the dissociation of MoF₄* into MoF₃* and F* on the Si-terminated Mo₃Si(110) surface precovered with 17.7 Si atoms/nm² (supercell area of 1.35 nm²) was studied in rev-vdW-DF2 (remark: this method missed its lab check on clean surfaces' barriers; an adsorbed state may be short-lived; the surface itself rearranges; the search may have missed a lower arrangement of the layer; no saddle, as the path falls straight to the products; the top lies below the separated reactants or products), where its maximum energy along the proposed path relative to the separately adsorbed products equals 1.37 eV.
the reaction CuI* → Cu* + I* on Al-terminated θ-CuAl2(001) precovered with 6.8 CH3 per nm² (1.46 nm² cell) was studied in optB88-vdW//rev-vdW-DF2 (remark: the same calculation in rev-vdW-DF2 missed its lab check on clean surfaces' barriers; the surface itself rearranges; the layer rearranges into a higher form than its reference, and a lower one may exist; an adsorbed atom has sunk below the surface; no saddle, as the path falls straight to the products), where its maximum energy along the proposed path relative to the separately adsorbed products equals 0.20 eV.
the decomposition of SiH₂I₂* to SiH₂I* + I* over silicon-terminated NbSi₂(10-12) with preadsorbed niobium (16.9 atoms/nm²) (supercell area of 1.53 nm²) was studied in r2SCAN+rVV10//rev-vdW-DF2 (remark: the same calculation in rev-vdW-DF2 missed its lab check on clean surfaces' barriers; the surface itself rearranges; the layer rearranges into a lower form than its reference; an adsorbed state may be short-lived; the layer has a lower arrangement that the search missed; the layer is metastable; no saddle, as the path falls straight to the products; a reactant or product has no intact minimum; further bonds break past the saddle), where its maximum energy along the proposed path relative to the separately adsorbed products equals 4.00 eV.
Within optB88-vdW//rev-vdW-DF2, the reaction Si2H6* → SiH3SiH2* + H* on Si-terminated CoSi2(111) precovered with 1.8 PF3 per nm² (1.12 nm² cell) (remark: the same calculation in rev-vdW-DF2 missed its lab check on clean surfaces' barriers; an adsorbed state may be short-lived; the barrier may be far too high, as the top wasn't joined to the reactant; no saddle, as the path falls straight to the products) is found to have a maximum energy along the proposed path relative to the separately adsorbed products of 1.06 eV.